Simulation summary

When the point defect V$_{\mathrm{Nb}}$ in TiNb$_{3}$O$_{6}$ in R$\bar{3}$, no. 148 (in the growth limit that most favours this defect) is calculated with r²SCAN with HSE06 band edges (remark: further charges may be stable), the E$_{form}$ (E$_{F}$ at midgap) is 2.93 eV.